hybrid DFT (HSE06) gives Mg₂Zn₄SeTe₅ (space group P3m1) (on the lattice of Cd2Zn4SeTe5) a theoretical Eg (direct) of 1.624 eV.

hybrid DFT (HSE06) gives InGaS₃ (space group P6₁) (at 1.5 GPa) an atomic volume of 23.1 Å³/atom.

CAM-B3LYP gives ZrSn2S4Se2 (space group Cm) (+2.4% uniaxial strain along [010], other dimensions held) a theoretical band gap of 3.97 eV.

AM05 predicts that Nb4CdGaC2 (space group P-6m2) has a DOS within ~0.2 eV of EF of 0.392 states/eV per atom.

DFT (r2SCAN) gives KNaMnCl₆ (space group P312) a formation energy of -1.61 eV atom⁻¹.

DFT (PBEsol) predicts that Fe₂CoNiB₄ (space group Amm2) (-1% biaxial strain in the (010) plane) has an atomic volume of 7.6 Å³/atom.

PET-OMat-S (machine-learned potential) gives SrCa₃Pt₂Pd (space group R3m) (R3m order with 50% unlike pairs) an atomic volume of 25.6 Å³/atom.

rev-vdW-DF2 gives ordered Zn₁.₅Cd₀.₅SnO₃ (space group P4mm) a DOS within ~0.4 eV of EF of 0.049 states/eV per atom.